Computed values

Q: What does r²SCAN give for Sc6V26C27 (Pm-3m)?
A: The bulk elastic modulus is 240 GPa.

Task: estimate the r2SCAN+rVV10 result for the monoclinic KBa3SbTe2(010) surface (Cc, no. 9).
Answer: specific surface energy 0.55 J/m2

Q: What does r²SCAN give for orthorhombic Mg2GeSiN4 (Pmn2_1, no. 31)?
A: The ρ is 3.83 g/cm^3, the ΔE vs. competing phases is 55 meV per atom and the cohesive energy Ec is 4.89 eV atom⁻¹.

Q: What does r2SCAN+rVV10 give for tetragonal CdSnBi2 (I-42d, no. 122)?
A: The ρ is 7.18 g/cm^3, the ΔE vs. competing phases is 82 meV per atom, the cohesive energy Ec is 2.39 eV atom⁻¹ and the DOS at the Fermi level is 0.04 per eV per atom.

Q: What does HSE give for Ga2Ge2O7 (P2/m)?
A: The me* (HSE06, heaviest direction) is 0.34 mₑ, the minimum vertical separation between the two lowest conduction bands near the CBM (HSE06) is 1.12 eV, the assured electron density-of-states effective mass (HSE06) is 0.29 mₑ and the minimum vertical separation between the two lowest conduction bands near the CBM (HSE06, up to 5 eV) is 1.12 eV.

Task: estimate the r²SCAN result for monoclinic Zn2Ti5O12 (C2/m, no. 12).
Answer: shear modulus of elasticity 70 GPa and modulus of elasticity in tension 186 GPa

Q: What does HSE give for rhombohedral Sc2SiTe (R-3m, no. 166)?
A: The computed energy gap is 0.00 eV.

Q: What does r²SCAN give for the trigonal Zr6C5As2(0001) surface (P-3m1, no. 164)?
A: The specific surface energy is 0.38 J/m2.

Task: estimate the the study of a defect in HSE06 (with r2SCAN's lattice and size correction) result for Sc incorporated on the Mg sublattice in forsterite (Mg2SiO4).
Answer: dopant donor level below the CBM (HSE06) 0.70 eV, EA − E_VBM of the defect (HSE06) 6.67 eV and ionisation energy of the defect's deepest level with respect to the nearer band edge (HSE06) 0.70 eV

Task: estimate the r²SCAN result for Al2PI2Cl (I-42d).
Answer: computed lowest direct bandgap 2.78 eV

Task: estimate the r2SCAN+rVV10 result for Ba3(O2)7 (Amm2).
Answer: max. atomic moment 0.53 μ_B

Q: What does r²SCAN give for the (100) surface of MnCo5Pt4 (C2/m)?
A: The specific surface energy is 2.03 J/m2.